First-principles data

manganese iron aluminum boride Mn4Fe8AlB4 (P-4m2, #115) by r²SCAN -> lattice mismatch strain on MgO(001) (best symmetry-preserving match) 1.0 %, minimum coincidence cell area A_min on MgO(001) for misfit up to 2% 9 Å², in-plane strain for the best simple symmetry-conserving match to (001)-oriented MgO 1.0 %, misfit strain for the best simple lattice match to MgO(001) 1.0 %